Calculated properties

greenockite (cadmium sulfide)
functional: PBE0@PBE
computed VBM–CBM gap: 2.69 eV
measured: band gap 2.4 eV (295 K)